{"compound": "wurtzite AlN", "space_group": "P63mc", "system": "interstitial Ti, charge +2, 2 unpaired electrons", "method": "PBEsol", "distance from Ti to Al (the 2 nearest Al) [Å]": 2.35, "stretching force constant between Ti and Al (the 2 nearest Al) [eV/Å²]": 10.0, "distance from Ti to Al (the 3rd nearest Al) [Å]": 2.41, "stretching force constant between Ti and Al (the 3rd nearest Al) [eV/Å²]": 8.9, "distance from Ti to N (the 6th nearest N) [Å]": 2.45, "stretching force constant between Ti and N (the 6th nearest N) [eV/Å²]": -0.5}